DFT results

nickel platinum fluoride Ni2PtF8 (C2/m), (001) face, thickness t = 8.3 Å by LDA+U (remark: not the ground state) → net spin moment 0.4 μB per atom